DFT results

When a substitutional fluorine impurity (F_O) in low-density (4.75 g cm⁻³) amorphous InGaZnO4 (original O-site coordination: 1 Ga + 2 In at 1.83, 2.10 and 2.21 Å, respectively) is calculated with DD-PBE0 (remark: a learned potential made the glass; not checked against measurements; one site in one model), the Fermi level, counted upwards from the conduction band minimum, at which the ion takes two electrons and parts into a neutral O vacancy and a distant ion (charge +1) is -0.37 eV.
We ran HSE on the O-site F dopant in amorphous InGaZnO (In/Ga/Zn = 1/4/1) (O site originally coordinated by three Ga atoms at 1.83, 1.92 and 2.15 Å) (remark: a learned potential made the glass; not checked against measurements; one site in one model) and found that its Fermi level, counted upwards from the conduction band minimum, at which the ion takes two electrons and parts into a neutral O vacancy and a distant ion (charge +1) is 0.27 eV.